First-principles data

The B-Li pair (B$_{\mathrm{Mg}}$–Li$_{\mathrm{Mg}}$) in rock-salt magnesium oxide (lowest formation energy configuration for each q) was studied in HSE06 (remark: the supercell may bias an open shell's anisotropy; a charge isn't stable at this strain; not checked against measurements), where its (0/-1) transition level above the valence band maximum under +2% biaxial (001) in-plane strain, for the lowest-energy orientation equals 6.323 eV.